Simulation summary

Calculations on an O atom (bonded to 3 In and 1 Ga; 3.13 Å from the defect) at an O vacancy holding two H (charge 0; as two H on metals; the missing O was bonded to 2 In, 1 Ga and 1 Zn; nearest metals Ga at 1.8 Å, In at 2.2 Å, In at 2.3 Å, Zn at 2.3 Å and In at 3.6 Å) in InGaZnO4 quenched into the amorphous state at 270 K ps⁻¹ with HSE06 on r²SCAN geometries (remark: such values missed their lab check; a learned potential made the glass) yield a quadrupole coupling C_Q of ¹⁷O of 2.02 MHz.